{"compound": "ZnBeGe2N4", "space_group": "I-4", "method": "DFT (r2SCAN)", "computed least direct gap [eV]": 2.91}
{"compound": "cubic antiperovskite Ba3SnO", "method": "r2SCAN+rVV10", "bulk modulus [GPa]": 43}